DFT results

NbBrF8 in C2, monoclinic by r²SCAN+rVV10 -> average volume per atom 16 Å^3/atom